Simulation summary

With r2SCAN+U, we obtain for Ba3Fe2O7 (P21/m) a volume of 14.6 Å³ per atom.

With r2SCAN+U, we obtain for trigonal Ba1 Fe4 O8 Pb1 (P312, No. 149) a volume of 15.8 Å³ per atom.